- non-crystalline Ga-Zn oxide of metal composition Ga:Zn = 1:1, O atom (bonded to 2 Ga and 1 Zn; 3.48 Å from the defect) at interstitial H (charge -1; as a hydroxyl; nearest metals Zn at 2.4 Å, Zn at 2.5 Å, Ga at 2.6 Å, Ga at 2.7 Å and Zn at 2.7 Å): r²SCAN (remark: not checked against measurements; a learned potential made the glass; metals trap two of the electrons; includes a lasting rearrangement of the glass; without the cell's charged background, about 0.2 eV higher per unit of positive charge; with the core hole its sign may differ) initial-state O 1s core-level binding energy shift relative to the O average in the defect-free film 0.00 eV, initial-state chemical shift of the O 1s XPS binding energy from the same atom's defect-free value -0.03 eV